We ran r2SCAN+rVV10 on rhombohedral TiSc$_3$Tl$_3$Se$_8$ (R-3m, rhombohedral) and found that its formation enthalpy is -1.41 eV per atom.
When hexagonal Bi$_2$RhCa$_6$ (P-62m, hexagonal) is calculated with r2SCAN+rVV10, the formation enthalpy is -0.70 eV per atom.
We ran r2SCAN+U on trigonal NpCaNaBr$_6$ (P-31c, trigonal) and found that its formation enthalpy is -2.02 eV per atom.
We ran r2SCAN on tetragonal ZnCo$_3$V$_2$ (P4/mmm, tetragonal) and found that its formation enthalpy is -0.12 eV per atom.
We ran r2SCAN on orthorhombic AlCrHf (Imma, orthorhombic) and found that its formation enthalpy is -0.27 eV per atom.
When orthorhombic InBa$_4$N (Cmcm, orthorhombic) is calculated with r2SCAN+rVV10, the formation enthalpy is -0.53 eV per atom.
We ran r2SCAN on monoclinic Al$_5$Ag$_{13}$ (Pm, monoclinic) and found that its formation enthalpy is -0.05 eV per atom.
When monoclinic MgPtCm$_2$O$_6$ (P2$_1$/c, monoclinic) is calculated with r2SCAN, the formation enthalpy is -2.62 eV per atom.
We ran r2SCAN+U+rVV10 on orthorhombic WCs$_3$Br$_8$ (Cmc2$_1$, orthorhombic) and found that its formation enthalpy is -1.27 eV per atom.
We ran r2SCAN on orthorhombic InTi$_3$N (Cmmm, orthorhombic) and found that its formation enthalpy is -0.97 eV per atom.
When Y2MnO2Se2 (C2/m) is calculated with r2SCAN, the formation enthalpy is -2.64 eV per atom.
We ran r2SCAN on tetragonal AlNi$_{12}$Fe$_3$ (P4/mmm, tetragonal) and found that its formation enthalpy is -0.20 eV per atom.